We ran HSE06 on tetragonal Fe₃AlSiGe in P4/mmm, no. 123 (superlattice period 1 + 1) and found that its density of states within about 0.4 eV of the Fermi energy is 0.188 states/eV per atom. When orthorhombic HfRhPdAg in Pmmm, no. 47 is calculated with r²SCAN, the density of states within about 0.4 eV of the Fermi energy is 0.281 states/eV per atom. When rhombohedral V₃Mo₃RhGa in R3, no. 146 (superlattice period 1 + 1) is calculated with TM, the density of states within about 0.4 eV of the Fermi energy is 1.101 states/eV per atom. When orthorhombic TiCoB₃ in Cmcm, no. 63 is calculated with LDA, the density of states within about 0.4 eV of the Fermi energy is 0.307 states/eV per atom. We ran AM05 on orthorhombic Mg₂Cd₄AlGa in Amm2, no. 38 (superlattice period 1 + 1) (remark: doubtful: the cells may differ in a second way, such as a distortion that only some of them made, so their differences needn't come from the stated change) and found that its density of states within about 0.4 eV of the Fermi energy is 0.310 states/eV per atom. When trigonal PdRu in P-3m1, no. 164 (superlattice period 4 + 4) is calculated with r²SCAN, the density of states within about 0.4 eV of the Fermi energy is 1.190 states/eV per atom. When tetragonal VCrPt₂ in P4/mmm, no. 123 (superlattice period 3 + 3) is calculated with PBEsol, the density of states within about 0.4 eV of the Fermi energy is 1.008 states/eV per atom, the spin polarization P close to the Fermi level is 16.23 % and the maximum local spin moment is 0.816 Bohr magnetons. When In2SeS in P4/nmm (2 + 2 superlattice) is calculated with LDA, the density of states within about 0.4 eV of the Fermi energy is 0.449 states/eV per atom. When Ta4ReWMnCr in Pmm2 (3 + 3 superlattice) is calculated with HISS+SOC, the density of states within about 0.4 eV of the Fermi energy is 0.383 states/eV per atom. We ran LDA on trigonal CdZn₂BiSb in P3m1, no. 156 (superlattice period 1 + 1) and found that its density of states within about 0.4 eV of the Fermi energy is 0.328 states/eV per atom. We ran r²SCAN on tetragonal Zr₂Nb₂AlGa in P4mm, no. 99 (superlattice period 1 + 1) and found that its density of states within about 0.4 eV of the Fermi energy is 0.802 states/eV per atom. We ran SOGGA on tetragonal germanium arsenide and found that its density of states within about 0.4 eV of the Fermi energy is 0.260 states/eV per atom. We ran LAK on monoclinic Ta₂Pd₅Ir₅ in P2/m, no. 10 (superlattice period 1 + 1) and found that its density of states within about 0.4 eV of the Fermi energy is 0.757 states/eV per atom. We ran r²SCAN on tetragonal TaNb₃Co₂Ni₂ in I4mm, no. 107 (superlattice period 1 + 1) and found that its density of states within about 0.4 eV of the Fermi energy is 0.827 states/eV per atom. We ran LDA on cubic NbVCr₄ in F-43m, no. 216 (superlattice period 1 + 1) and found that its density of states within about 0.4 eV of the Fermi energy is 1.192 states/eV per atom. When tetragonal Hf₂ZrGeN₄O₂ in P4mm, no. 99 (superlattice period 2 + 2) is calculated with N12, the density of states within about 0.4 eV of the Fermi energy is 0.055 states/eV per atom. We ran LDA on orthorhombic Ge₂AsP in Aem2, no. 39 (superlattice period 4 + 4) and found that its density of states within about 0.4 eV of the Fermi energy is 0.264 states/eV per atom. We ran r2SCAN+rVV10 on cubic Pb₃SnO in Pm-3m, no. 221 and found that its density of states within about 0.4 eV of the Fermi energy is 0.288 states/eV per atom. We ran LDA on cubic V₆GaNi in Pm-3, no. 200 (superlattice period 1 + 1) and found that its density of states within about 0.4 eV of the Fermi energy is 1.383 states/eV per atom and its maximum local spin moment is 0.000 Bohr magnetons. When NiAu2Zn in P4/mmm is calculated with v2-sregTM, the density of states within about 0.4 eV of the Fermi energy is 0.402 states/eV per atom. When trigonal Mg₂LaSmCu₄ in P-3m1, no. 164 (superlattice period 2 + 2) is calculated with HISS, the density of states within about 0.4 eV of the Fermi energy is 0.500 states/eV per atom, the spin polarization P close to the Fermi level is 11.38 % and the maximum local spin moment is 5.788 Bohr magnetons. When tetragonal yttrium platinum borocarbide in I4/mmm, no. 139 is calculated with r²SCAN, the density of states within about 0.4 eV of the Fermi energy is 0.304 states/eV per atom. When monoclinic Ni₂ZrTi in Pm, no. 6 (superlattice period 1 + 1) is calculated with WC, the density of states within about 0.4 eV of the Fermi energy is 0.885 states/eV per atom. When tetragonal SrPt₃C in P4mm, no. 99 is calculated with PBEsol, the density of states within about 0.4 eV of the Fermi energy is 0.214 states/eV per atom, the shear modulus (VRH average) is 56.77 GPa, the Hill Young's modulus EH is 153.0 GPa, the elastic tensor component C11 is 219.1 GPa, the elastic tensor component C12 is 159.0 GPa and the elastic tensor component C13 is 125.5 GPa.